With r2SCAN on HSE06 geometries, we obtain for Mn on Si's site in 4H-SiC in P63mc (4H polytype, charge 0, spin 3/2, on the hexagonal site of Si, about C3v symmetry, nucleus: Mn with 4 C at 1.96 to 2.00 Å, part of the defect and with the most spin) (remark: not checked against measurements; may be spin-contaminated) a nuclear quadrupole coupling constant of ⁵⁵Mn of -87.7 MHz.
Calculations on a Mn dopant on an In site in c-In2O3 (charge 0, spin 2, on the In site with 6 O at a mean 2.19 Å, about C2 symmetry, nucleus: Mn with 6 O at 1.93 to 2.30 Å, part of the defect and with the most spin) with PBEsol on HSE06 geometries (remark: not checked against measurements) yield a nuclear quadrupole coupling constant of ⁵⁵Mn of 0.54 MHz.
With hybrid DFT (HSE06), we obtain for a Mn dopant on a Zn site in zinc oxide ZnO (charge +2, spin 3/2, about Cs symmetry, nucleus: Mn with 4 O at 1.77 to 1.82 Å, part of the defect and with the most spin) (remark: not checked against measurements) a nuclear quadrupole coupling constant of ⁵⁵Mn of 72.6 MHz and an asymmetry parameter η of 0.70.